First-principles data

r2SCAN predicts that the point defect Pd(W) in W2C in P-31m (remark: not checked against measurements) has a solution energy (against bulk Pd and bulk W) of 1.08 eV.
HISS predicts that the point defect Ta(Hf) in HfZrO4 in Pc (spin-polarized, total moment 1 μB at charge state 0 and 2 μB at charge state -1) (remark: the host also self-traps holes; such values missed their lab check) has a vertical emission energy if radiative (hole capture at charge -1) of 4.80 eV.
r²SCAN ΔSCF gives amorphous InGaZnO_x (In/Ga/Zn molar ratio 3/2/1) (quenched structure 6, no defects) (remark: such values missed their lab check; a learned potential made the glass) a change in the mean binding-energy difference O 1s less In 3d (relative to crystalline In2O3) of 0.08 eV, a change in the mean binding-energy difference O 1s less Ga 2p (relative to crystalline β-Ga2O3) of -0.41 eV and a change in the mean binding-energy difference O 1s less Zn 2p (relative to crystalline ZnO) of -0.42 eV.
RPBE//rev-vdW-DF2 gives CH3CH2CH2CH3/Ni2Al3(10-11) (Al-terminated) (remark: the same calculation in rev-vdW-DF2 missed its lab check) an adsorption energy (negative if bound) of 0.17 eV and a formation energy (against CH4(g) and H2(g)) of 2.56 eV.
binary-encounter-Bethe (BEB) theory on Hartree-Fock orbitals with an ωB97M-V threshold gives gaseous Sc(SMe)3 (name: tris(methanethiolato)scandium) (remark: not checked against measurements) an electron-impact ionization rate coefficient (Maxwellian electrons, kT = 2 eV) of 1.3e-15 m³/s, an electron-impact ionization rate coefficient (Maxwellian electrons, kT = 3 eV) of 8.3e-15 m³/s, an electron-impact ionization rate coefficient (Maxwellian electrons, kT = 5 eV) of 4.4e-14 m³/s and an electron-impact ionization rate coefficient (Maxwellian electrons, kT = 10 eV) of 2e-13 m³/s.
r²SCAN+rVV10 gives a surface O atom (bonded to H, and to C of the adsorbate; donating an H bond to F; 2.4 Å above the adsorbate-free surface's top heavy atom) beside reacted CF2 (split into CHFO (with OH from the slab, with no bond to the surface) and F (on Mg)) on OH-terminated MgO(111) with a bridging OH density of 13.1 nm⁻² (1.09 nm⁻² coverage) (remark: other products may be lower) a bond length O-H of 1.03 Å, a bond length O-C (to the adsorbate) of 1.27 Å and a hydrogen-bond length from H to its acceptor (donated to F) of 1.42 Å.
optB88-vdW//rev-vdW-DF2 gives SiH3SiHSiH3 adsorbed on Cl-precovered (8.9 nm⁻²) Si-terminated Mo3Si(110) (slab area 1.35 × 10⁻¹⁴ cm² per cell) (remark: the same calculation in rev-vdW-DF2 missed its lab check on clean surfaces; the layer rearranges into a higher form than its reference, and a lower one may exist) a formation energy (against SiH4(g) and H2(g)) of 0.59 eV.
rev-vdW-DF2 gives SiHI2(ads) on (Ni,Si)-terminated NiSi(111) with CH2CHCH2(ads) already present at 1.7 nm⁻² (slab area 1.16 × 10⁻¹⁴ cm² per cell) (remark: this method missed its lab check on clean surfaces; an adsorbed state may be short-lived) a formation energy (against HI(g), SiH4(g) and H2(g)) of -2.74 eV and a change in adsorption energy from the clean surface (positive if weaker) of 0.05 eV.
PBEsol on HSE06 geometries gives an O vacancy (charge +2; 0.5 Å into the amorphous In3GaZn2O8 from the interface; nearest its centre are Zn at 2.1 Å, Hf at 2.2 Å and Ga at 2.4 Å) in a stack of amorphous HfO2 on amorphous In3GaZn2O8 (remark: atoms' shifts narrowly missed their lab check; one small model of the interface; includes a wider rearrangement of the stack) an initial-state O 1s binding-energy shift caused by the defect (one atom 2.8 Å from the defect's centre, the highest in value of 3 sorts there) of 0.69 eV, an initial-state O 1s binding-energy shift caused by the defect (one atom 3.0 Å from the defect's centre) of 0.26 eV, an initial-state O 1s binding-energy shift caused by the defect (one atom 3.1 Å from the defect's centre) of 0.20 eV, an initial-state O 1s binding-energy shift caused by the defect (one atom 3.2 Å from the defect's centre) of 0.51 eV, an initial-state O 1s binding-energy shift caused by the defect (one atom 3.3 Å from the defect's centre) of 0.41 eV and an initial-state Hf 4f binding-energy shift caused by the defect (one atom 3.7 Å from the defect's centre) of 0.31 eV.
HSE06 predicts that the point defect Mg(Si) in zinc-blende SiC (3C polytype, charge -1, spin 1/2, about C3v symmetry, nucleus: Si with 4 C at 1.86 to 1.89 Å, 1.86 Å from the atom with the most spin, mean of 3 alike) (remark: the isotropic part lacks core polarization) has an isotropic ²⁹Si hyperfine coupling a of 27.5 MHz and an axial ²⁹Si hyperfine coupling b (A∥ = a + 2b) of 0.63 MHz.
r2SCAN predicts that an O atom (bonded to 1 In, 1 Ga and 1 Zn; 2.72 Å from the defect) at interstitial H (charge -1; as H on metal; nearest metals Zn at 1.7 Å, Zn at 1.8 Å, Zn at 1.9 Å, Ga at 3.5 Å and In at 3.5 Å) in amorphous InGaZnO_x (In/Ga/Zn molar ratio 2/1/3) (remark: not checked against measurements; a learned potential made the glass; usually not the lowest form at this charge; includes a lasting rearrangement of the glass; without the cell's charged background, about 0.2 eV higher per unit of positive charge; with the core hole its sign may differ) has an initial-state O 1s binding-energy shift (relative to its element's mean in the defect-free film) of -0.20 eV and an initial-state O 1s binding-energy shift (relative to the same atom without the defect) of 0.14 eV.
transition-state theory on RPBE//r²SCAN+rVV10 gives the reaction NH2* → NH* + H* (decomposition of an adsorbed fragment; the group's H moves to a surface N atom that is three or more bonds from its site, and its N atom bonds to a surface In atom that is two bonds from its site) at two bonded surface atoms (In-NH2 and N-H) on InN (10-10) surface, otherwise clean (slab model with a 1.61 nm² lateral cell) (remark: r2SCAN+rVV10 missed its lab check on barriers; the surface rearranged as it relaxed) a log10 of the rate constant of crossing the barrier in s⁻¹ (400 °C) of 2.8, a log10 of the rate constant of crossing the barrier in s⁻¹ (550 °C) of 4.6 and a log10 of the rate constant of crossing the barrier in s⁻¹ (700 °C) of 5.9.
optB88-vdW//rev-vdW-DF2 gives CH2CCH* → CH2* + CHC* on Al-terminated NiAl(100) (remark: the same calculation in rev-vdW-DF2 missed its lab check) an activation barrier from the adsorbed reactant of 1.86 eV.
LAK on r²SCAN geometries predicts that an O atom (bonded to 2 Ga and 1 Zn; 3.99 Å from the defect) at interstitial H (charge -1; as H on metal; nearest metals Zn at 1.6 Å, Ga at 1.8 Å, Ga at 2.9 Å, Zn at 3.1 Å and Zn at 3.2 Å) in amorphous Ga-Zn-O with Ga:Zn = 2:1 (remark: such values missed their lab check; a learned potential made the glass; usually not the lowest form at this charge) has a quadrupole coupling C_Q of ¹⁷O of -4.77 MHz.
r2SCAN gives Ca on Ga's site next to a vacancy of Ga in wurtzite GaN in P63mc (net spin 1 μB at charge +1 and 0 μB at charge 0) (remark: the same atoms are lower as another defect; such energies were too low in their lab check) a vertical emission energy if radiative (electron capture at charge +1) of 1.39 eV, a vertical photoionization energy (electron release from charge 0) of 2.29 eV, a vertical emission energy if radiative (hole capture at charge 0) of 0.08 eV and a vertical photoionization energy (hole release from charge +1) of 0.97 eV.
r²SCAN molecular dynamics predicts that the recoil ejection of Zr from the surface of fluorinated monoclinic ZrO2(001) with 7.5 bridging F per nm² (kick along the outward normal to Zr, 4 Zr-O and 2 Zr-F bonds to the surface, 1.14 Å below the highest atom, 1.07 nm² cell at 0 K) (remark: not checked against measurements; may be off, as the trajectory didn't conserve energy well; the free atom's calculated spin isn't the real one's; it passes close to another atom) has a threshold recoil energy (at which the Zr leaves as ZrF2O) of 13.6 eV.
r2SCAN gives the point defect H(i) in cuprite (Cu2O) (charge 0, D2d symmetry, local vibrational mode: the highest of 2 found about its light atoms) a share of the mode's kinetic energy (on the defect's H) of 0.96 and an angle of the motion from a ⟨100⟩ direction (for the defect's H) of 2 degrees.
r²SCAN with half a core hole gives an O atom (neighbours Zn at 1.81 Å (which has 3 O), Zn at 1.88 Å (4 O), Zn at 2.06 Å (4 O), Zn at 2.07 Å (4 O); 2.76 Å from the defect) at an O vacancy (charge +2; the missing O was bonded to 1 In and 3 Zn; nearest metals Zn at 2.4 Å, In at 2.4 Å, Zn at 2.5 Å, Zn at 2.7 Å and Zn at 2.9 Å) in amorphous In-Zn-O with In:Zn = 1:3 (remark: such values missed their lab check; a learned potential made the glass) a shift of the onset of the O K-edge absorption (relative to the same atom without the defect) of -0.95 eV and a shift of the centroid of the O K-edge absorption (relative to the same atom without the defect) of -0.17 eV.
r²SCAN+rVV10 gives CH4 adsorbed on OH-terminated Si(111), with one OH on each top Si atom (intact molecule, surface coverage 0.87 nm^-2) (remark: an idealized termination) a deformation energy of the surface of 0.01 eV, a deformation energy of the adsorbate of 0.00 eV, an interaction energy of the deformed adsorbate and surface of -0.14 eV, a nonlocal dispersion term of the adsorption energy of -0.07 eV, a zero-point energy change on adsorption of 0.03 eV and a highest harmonic wavenumber of the adsorbate of 3140 cm-1.
HSE06 ΔSCF on r²SCAN+rVV10 geometries predicts that an F atom (bonded to Ga of the surface) of the adsorbed product of the step WF6 → WF5* + F* on bare GaAs(110) surface (0.74 nm⁻² coverage) (remark: its lab check passed, but had no case like this; the product may have lower forms; less sure, as electrons probably drifted into a level that the hole pulls down) has a core-level F 1s binding energy (from the vacuum level of the adsorbate-free surface, calibrated to one measured line) of 688.03 eV.
HSE06 gives the point defect As(Ga) in beta-Ga2O3 (charge +1, spin 1/2, on the Ga site with 4 O at a mean 1.84 Å, about Cs symmetry, nucleus: O with 1 As at 1.80 Å and 2 Ga at 1.96 Å, 1.8 Å from the atom with the most spin) (remark: this charge is never the stable one) an isotropic ¹⁷O hyperfine coupling a of -159 MHz, an axial ¹⁷O hyperfine coupling b (A∥ = a + 2b) of -32.9 MHz, a net spin on the atom (in its Voronoi cell) of 0.190 electrons, a net s spin on the atom (in its PAW sphere) of 0.018 electrons and a net p spin on the atom (in its PAW sphere) of 0.158 electrons.
HSE06 predicts that an O vacancy with added NH near the interface of SiO2 on Si(001) (model 2) (5.2 Å into the amorphous SiO2 from interface 1) (remark: one site in one model) has a net spin moment (charge state 0) of 0.00 μB.
collision-limit rate theory on PBE0-D3(BJ)//ωB97X-D3(BJ) gives the gas-phase ligand exchange TaHI4 + BH3 → TaH2I3 + BH2I (remark: not checked against measurements; no saddle was found, and the real rate may be far lower; the pair may be trapped as a complex) a log10 of an upper bound on the rate constant in cm³ molecule⁻¹ s⁻¹ (100 °C, high-pressure limit) of -16.6, a log10 of an upper bound on the rate constant in cm³ molecule⁻¹ s⁻¹ (200 °C, high-pressure limit) of -14.8, a log10 of an upper bound on the rate constant in cm³ molecule⁻¹ s⁻¹ (300 °C, high-pressure limit) of -13.5 and a log10 of an upper bound on the rate constant in cm³ molecule⁻¹ s⁻¹ (400 °C, high-pressure limit) of -12.6.
r2SCAN gives the recoil ejection of AlF from the surface of initially adsorbate-free Al(100) slab with F added at an areal density of 12.6 nm⁻² (kick along the outward normal to the group AlF as a whole with ligands that it shared with its neighbours, which has 5 Al-F, 2 Al-Al and 1 F-Al bonds to the surface and whose Al lies 1.16 Å below the highest atom, 1.27 nm² cell at 0 K) (remark: this method missed its lab check on differences between elements' cohesive energies) a frozen-atom removal energy (to take neutral AlF far away with every atom frozen) of 9.70 eV.
r2SCAN predicts that the recoil ejection of F from the surface of initially adsorbate-free Mo(110) slab with F added at an areal density of 3.6 nm⁻² (outermost surface F, 3-fold coordinated to Mo, kicked straight out along the normal, lateral cell area 0.84 nm², 0 K) (remark: this method missed its lab check on differences between elements' cohesive energies) has a frozen-atom removal energy (to take neutral F far away with every atom frozen) of 5.41 eV.
r²SCAN ΔSCF on r²SCAN+rVV10 geometries gives a surface Hf atom (bonded to 6 O and H; 1.6 Å below the adsorbate-free surface's top heavy atom) beside the adsorbed product of the step O-SiH2(NEt2)* + H2O → O-SiH2(OH)* + HNEt2 (earlier: SiH2(NEt2)2 binds at O-H and loses NEt2 as HNEt2) on hydroxylated monoclinic HfO2(-111), with 2.3 terminal OH and 2.3 bridging OH per nm² (coverage 0.76 per nm²) (remark: its lab check passed, but had no case like this; its calibration, in a metal, may not carry over; the product may have lower forms; less sure for a transition metal in a compound) a core-level Hf 4f7/2 binding energy (from the vacuum level of the adsorbate-free surface, calibrated to one measured line) of 21.35 eV.
RPBE ΔSCF on r²SCAN+rVV10 geometries predicts that a Br atom (bonded to 3 Cu of the surface; one of 3 alike) of reacted SbBr3 (split into Sb (on Cu) and 3 × Br (on Cu)) on pristine copper (111) substrate (1.14 nm⁻² coverage) (remark: not checked against measurements; other products may be lower) has a core-level Br 3d5/2 binding-energy shift (relative to Br bonded to Sb in gaseous SbBr3, after adding the adsorbate-free surface's work function) of -2.38 eV.
r²SCAN molecular dynamics predicts that one impact of a neutral 15 eV Ar atom on bare a-InGaZnO4 surface (projectile launched perpendicular to the surface, aimed to miss oxygen 2.0 Å deep by 0.86 Å and zinc 2.0 Å deep by 1.02 Å, 0 K substrate, depths taken from the highest host atom, negative above it) (remark: the total energy wasn't well conserved; one trajectory, not a mean; a learned potential made the glass) has a gain in potential energy (at 1.3 fs) of -0.04 eV, a gain in potential energy (at 8.9 fs) of -0.06 eV, a gain in potential energy (at 16.6 fs) of 0.18 eV, a gain in potential energy (at 24.4 fs) of 2.40 eV, a gain in potential energy (at 34.2 fs) of 9.22 eV and a gain in potential energy (at 38.6 fs) of 9.22 eV.
r2SCAN gives an O atom (bonded to 4 Zn; 3.89 Å from the defect) at an O vacancy (charge 0; the missing O was bonded to 2 In and 2 Zn; nearest metals Zn at 1.7 Å, In at 1.9 Å, In at 2.3 Å, Zn at 2.3 Å and Zn at 2.9 Å) in amorphous In-Zn-O with In:Zn = 1:5 (remark: not checked against measurements; a learned potential made the glass; it may ionize in a larger cell; with the core hole its sign may differ) an initial-state O 1s binding-energy shift (relative to its element's mean in the defect-free film) of 0.10 eV and an initial-state O 1s binding-energy shift (relative to the same atom without the defect) of 0.04 eV.
DD-PBE0 on HSE06 geometries predicts that B on Al's site next to Y on Al's site in wurtzite AlN in P63mc (charge -1, spin 1/2, about Cs symmetry, nucleus: Y with 5 N at 2.16 to 2.62 Å, part of the defect, 3.17 Å from the atom with the most spin) has a net spin on the atom (in its Voronoi cell) of 0.024 electrons.
HSE06 ΔSCF on r²SCAN+rVV10 geometries predicts that a C atom (in C5H7O2; bonded to 3 H and C; one of 2 alike) of reacted acetylacetone (enol) (split into C5H7O2 (on La) and H (on O)) on hydroxylated hexagonal La2O3(0001), with 10.0 OH per nm² (coverage 0.83 per nm²) (remark: its lab check passed, but had no case like this; one of several forms of this termination; the surface is metastable, as it has a lower form; other products may be lower; a little less sure, as it converged slowly) has a core-level C 1s binding energy (from the vacuum level of the adsorbate-free surface, calibrated to one measured line) of 289.22 eV.
LDA on r²SCAN+rVV10 geometries gives a zero-bias junction of FE HfO2(001) (Pca2_1) with Ti-terminated TiN(111) on both sides (8 cation planes thick, rock-salt TiN strained to fit the film, abrupt single-domain model, polarization counted from cubic fluorite, with 1 O added for each outermost cation at its top interface, polarized toward the top interface) (remark: not checked against measurements; includes any change in the interface's reconstruction) an energy change from the stoichiometric interface (relative to O2 at 0 K, uncorrected) of -5.69 eV per O added.